compound	symmetry	case	theory	result
fluorite-type TiH2	-	(110) surface plane, 6.2 Å thin film	DFT-PBEsol	surface energy 1.92 J/m²
TiPdSi2	P21/m	(010) surface, 3.5 Å film	DFT-PBE	work function 4.57 eV